We ran HSE06 hybrid DFT on a Si dangling bond (backed by two Si and one Ge) with B in place of the Si near the interface of SiO2 on Si0.5Ge0.5(001) strained to Si (within Si0.5Ge0.5, 0.8 Å from interface no. 2) (remark: one site in one model; shallow levels aren't counted) and found that its stable charge with the Fermi level at the VBM of Si0.5Ge0.5 is 0.00 e and its stable charge with the Fermi level at the CBM of Si0.5Ge0.5 is -1 e.